Simulation summary

| formula | symmetry | case | theory | remark | result |
|---|---|---|---|---|---|
| SrCaCo$_2$O$_5$ | Pmmm, No. 47 | (001) biaxial strain, ε = -0.8% | MACE-MPA-0 (machine-learned potential) | - | average volume per atom 12.4 Å³/atom |
| InAlAsP | Pmm2, No. 25 | same cell size and shape as InGaAsP | MACE-MPA-0 (machine-learned potential) | without LO-TO splitting | ω$_{max}$(Γ) 371 cm^-1 |
| NbWMo2S8 | Cm | -2.4% uniaxial strain along [010] | PBE+D3(BJ) | - | E$_{strain}$ 7.178 meV per atom; uniaxial normal stress (compression negative) -5.412 GPa |
| La$_5$Pb$_3$Br | P6$_3$/mcm, No. 193 | same cell size and shape as La$_5$Pb$_3$Cl | r2SCAN | without LO-TO splitting | ω$_{max}$(Γ) 168 cm^-1 |